First-principles data

monoclinic Al3 Ga2 In3 N1 P7 in Cm
functional: vdW-DF
energy relative to the composition-weighted average of In3Ga2Al3P8 and In3Ga2Al3N8 in their Cm forms: 85.49 meV/atom